Computed values

monoclinic HfO2, N replacing O (N_O), at the O site with 3 Hf neighbors (average distance 2.08 Å), spin moment 1 μB in the +2 charge state and 0 μB in the +1 charge state, with the +2 charge state in a metastable structure by DD-r2SCAN (remark: one charge is never the lowest (negative U); the host also self-traps holes; such barriers missed their lab check, and real ones can be far lower) → classical capture barrier from the configuration-coordinate curves (hole capture at charge +1) 0.10 eV, Marcus capture barrier (hole capture at charge +1) 0.08 eV
β-Si3N4 (space group P63/m), interstitial Ag, net spin 1 μB at charge -2 and 0 μB at charge -3 by HSE (remark: one charge is never the lowest (negative U); such barriers missed their lab check, and real ones can be far lower) → classical capture barrier from the configuration-coordinate curves (electron capture at charge -2) 0.02 eV, Marcus capture barrier (electron capture at charge -2) 0.02 eV
monoclinic ZrO2 (space group P21/c, monoclinic), Ru replacing Zr (Ru_Zr), total magnetic moment 1 μB for q = -3 and 0 μB for q = -4, metastable configuration at q = -3 by HSE (remark: one charge is never the lowest (negative U); a lower electronic state was found; the carrier changes its orbital on the way; one vibration describes it poorly; such barriers missed their lab check, and real ones can be far lower) → classical capture barrier from the configuration-coordinate curves (electron capture at charge -3) 0.37 eV, Marcus capture barrier (electron capture at charge -3) 0.16 eV
alpha-quartz SiO2 (space group P3221), P on Si's site next to a vacancy of O, net spin 1 μB at charge 0 and 0 μB at charge -1, in a metastable form at charge -1 by r²SCAN (remark: such barriers missed their lab check, and real ones can be far lower) → classical capture barrier from the configuration-coordinate curves (electron capture at charge 0) 0.00 eV, Marcus capture barrier (electron capture at charge 0) 0.00 eV
c-Si, In–vacancy pair (In_Si–V_Si), spin state with total moment 2 μB for defect charge -1 and 1 μB for defect charge -2 by HISS (remark: it has rearranged away from the named sites; the spin is unsure; such barriers missed their lab check, and real ones can be far lower) → classical capture barrier from the configuration-coordinate curves (electron capture at charge -1) 0.00 eV, Marcus capture barrier (electron capture at charge -1) 0.00 eV
4H-SiC, complex formed by O replacing C and a missing Si atom (O_C–V_Si), hexagonal C site plus cubic (k) Si site, M(q = 0) = 2 μ_B, M(q = -1) = 1 μ_B by DD-r2SCAN (remark: from an extrapolated curve; such barriers missed their lab check, and real ones can be far lower) → classical capture barrier from the configuration-coordinate curves (electron capture at charge 0) 0.79 eV
ZnGaInO4 (space group P2/m, monoclinic), complex formed by a Ga-on-Zn antisite defect and a missing O atom (Ga_Zn–V_O), cation-ordered cell, O site with 3 In + 1 Zn neighbours and average bond length 2.12 Å, M = 0 μB at charge +3, M = 1 μB at charge +2 by r²SCAN (remark: one charge is never the lowest (negative U); the pair isn't bound at some charges; from an extrapolated curve; such barriers missed their lab check, and real ones can be far lower) → classical capture barrier from the configuration-coordinate curves (electron capture at charge +3) 0.03 eV, Marcus capture barrier (electron capture at charge +3) 0.04 eV, Marcus capture barrier (hole capture at charge +2) 0.13 eV
bixbyite In2O3, missing In atom (V_In), In site surrounded by 6 O atoms averaging 2.19 Å away, m_tot(q = 0) = 1 μB, m_tot(q = -1) = 0 μB by HSE (remark: one charge is never the lowest (negative U); a lower electronic state was found; such barriers missed their lab check, and real ones can be far lower) → classical capture barrier from the configuration-coordinate curves (electron capture at charge 0) 0.18 eV, Marcus capture barrier (electron capture at charge 0) 0.16 eV
alpha-GaN, N-on-Ga antisite defect (N_Ga), spin state with total moment 1 μB for defect charge +3 and 0 μB for defect charge +2 by r²SCAN (remark: one charge would lose its carrier to a band; from an extrapolated curve; such barriers missed their lab check, and real ones can be far lower) → classical capture barrier from the configuration-coordinate curves (electron capture at charge +3) 1.92 eV, Marcus capture barrier (electron capture at charge +3) 1.61 eV, Marcus capture barrier (hole capture at charge +2) 0.25 eV
β-Ga2O3 (space group C2/m), C on O's site, on the O site with 3 Ga neighbours at a mean 1.91 Å, net spin 0 μB at charge +2 and 1 μB at charge +1, in a metastable form at charge +1 by r²SCAN (remark: one charge is never the lowest (negative U); such barriers missed their lab check, and real ones can be far lower) → classical capture barrier from the configuration-coordinate curves (electron capture at charge +2) 0.00 eV, Marcus capture barrier (electron capture at charge +2) 0.00 eV